Calculated properties

hybrid DFT (HSE06) gives monoclinic CuS2O5 (C2/c, monoclinic) a theoretical minimum direct band gap of 3.16 eV.
hybrid DFT (HSE06) gives tetragonal Pr6Cs4C2I13 (I4_1/amd, tetragonal) (remark: 4f levels left out) a theoretical minimum direct band gap of 0.71 eV.
hybrid DFT (HSE06) gives orthorhombic ZnLi2GeO4 (Pmn2_1, orthorhombic) a theoretical minimum direct band gap of 5.04 eV and a theoretical E_g (with SOC) of 5.04 eV.
hybrid DFT (HSE06) predicts that monoclinic NiTeSe2 (P2_1, monoclinic) has a theoretical minimum direct band gap of 1.61 eV, a theoretical E_g (with SOC) of 1.27 eV and a theoretical smallest direct gap including spin–orbit coupling (SOC) of 1.51 eV.
r2SCAN+rVV10 predicts that triclinic C16H11Cl4CsO6 (P-1, triclinic) has a theoretical minimum direct band gap of 3.87 eV.
hybrid DFT (HSE06) gives C16H14CdN2O6 (C2/c) a theoretical minimum direct band gap of 3.74 eV and a theoretical E_g (with SOC) of 3.69 eV.
r2SCAN+rVV10 predicts that monoclinic Bi2SbS4I (C2/m, monoclinic) has a theoretical minimum direct band gap of 0.89 eV and a theoretical E_g (with SOC) of 0.15 eV.
hybrid DFT (HSE06) gives monoclinic Mg6SeS5 (C2/m, monoclinic) a theoretical minimum direct band gap of 3.62 eV and a theoretical E_g (with SOC) of 3.47 eV.